DFT (r2SCAN) run on ordered Mg0.4Cd0.4Hg0.2Te0.4Se0.6 [No. 1] finished: Se–neighbour distance averaged over the 4 closest atoms = 2.648 angstrom
DFT (LDA) run on Ge2Sb2Se2S3 [Cm] finished: Se–neighbour distance averaged over the 4 closest atoms = 2.749 angstrom, S–neighbour distance averaged over the 4 closest atoms = 2.680 angstrom
DFT-PBEsol run on ordered Cd0.75Zn0.25Se0.25S0.25Te0.5 [No. 8] finished: Se–neighbour distance averaged over the 4 closest atoms = 2.613 angstrom, S–neighbour distance averaged over the 4 closest atoms = 2.517 angstrom
DFT-PBE run on ZnBe3STe2Se [No. 8] finished: Se–neighbour distance averaged over the 4 closest atoms = 2.347 angstrom, Te–neighbour distance averaged over the 4 closest atoms = 2.468 angstrom